DFT results

- Y2PdSi3 (P6/mmm): r2SCAN E_f -1.0 eV per atom
- In3AsSe3 (R3m): r2SCAN E_f -0.6 eV per atom
- NaSbS2 (sodium antimony disulfide) (R-3m): optB86b-vdW E_f -0.7 eV per atom
- BaCaPt (Pnma): r2SCAN E_f -0.7 eV per atom
- KTiF5 (P4/m): r2SCAN E_f -3.6 eV per atom
- LuYSnC (P63mc): r2SCAN E_f -0.7 eV per atom
- Na2TiO3 (Fddd): r²SCAN+rVV10 E_f -2.7 eV per atom; vs experiment: Na2TiO3 (A): formation enthalpy = -1576.1 kJ/mol, or -2.7226 eV/atom (298 K)
- Zr2CoCuSn2 (P3m1): r2SCAN E_f -0.5 eV per atom
- RbBrClF (Cm): r²SCAN+rVV10 E_f -1.6 eV per atom
- Ba2Au2SiAs (P-6m2): r2SCAN E_f -0.9 eV per atom
- LiSr2Ge3 (Fmmm): r2SCAN E_f -0.6 eV per atom
- Cu4HfTe4 (P-43m): r²SCAN+rVV10 E_f -0.3 eV per atom
- SnPo2 (P-3m1): r2SCAN E_f 0.0 eV per atom
- NaLuHg2O4 (C2/m): r2SCAN E_f -1.8 eV per atom
- Zr4InC2S (P-6m2): r2SCAN E_f -1.2 eV per atom
- TiBH (Cmcm): r2SCAN E_f -0.7 eV per atom